Calculated properties

crystal; space group; measured; theory; formation energy [eV/atom]
L12 InLa3; -; -; DFT (r2SCAN); -0.39
Sr3In2; I4/mmm; -; DFT (r2SCAN); -0.45
MoRbO2N; Cm; -; DFT (r2SCAN); -1.59
CdBr2F8; P4/mcc; -; r²SCAN+rVV10; -1.37
Li2TcN3; Cmc21; -; DFT (r2SCAN); -0.41
Sn2Ag2Sr; I4/mmm; -; r²SCAN+rVV10; -0.39
AuRbO2; Cmcm; -; r²SCAN+rVV10; -0.90
AgTi4C2I; P-6m2; -; r²SCAN+rVV10; -0.50
Zr3Zn; P4/mmm; -; DFT (r2SCAN); -0.13
PI3 (phosphorus(III) iodide); P63cm; PI3 (P63): formation enthalpy -10.9 kcal/mol (298 K, relative to white phosphorus); rev-vdW-DF2; -0.04
In3MgLi2; Pmma; -; DFT (r2SCAN); -0.26
CdIr4B3; Pmmm; -; DFT (r2SCAN); -0.26
Mg2CaP2; P-3m1; -; DFT (r2SCAN); -1.15
Sn2KCsP2; P63/mmc; -; rev-vdW-DF2; -0.39
ordered Sc0.5Ga0.5N; P3m1; -; r²SCAN+rVV10; -1.29
ThAg2; P6/mmm; -; DFT (r2SCAN); -0.16
ThMg2SiN4; I-42m; -; DFT (r2SCAN); -1.30
Pb2K2Ge2O7; P-3; -; HSE06+D3; -1.68
TlInSe2; P2/m; -; r²SCAN+rVV10; -0.63
Nb2SeSI2; Imm2; -; r²SCAN+rVV10; -0.98
IrSrH7; P212121; -; DFT (r2SCAN); -0.45
RbKSn2F6; R3; -; DFT (LDA); -2.65
BiCl3 (bismuth(III) chloride); P-31c; BiCl3 (phase not stated): formation enthalpy -379 kJ/mol, or -0.982 eV/atom (298 K); r²SCAN+D4; -1.19
SnBrF; P21/m; -; optB86b-vdW; -1.57